First-principles data

Crystal & Space group & System & Functional & Result \\
\hline
MoReSTe$_3$ & P3m1 & - & r2SCAN+rVV10 & unit cell dimension a 3.501 Å; cell parameter along the c axis 13.47 Å; crystal density 8.097 g/cm3; mean distance to the closest neighbouring atom 2.610 Å \\
CaC2-type BaO$_2$ & - & under +5.4% shear between [001] and [100] & PBE0@PBE & calculated energy gap 4.74 eV \\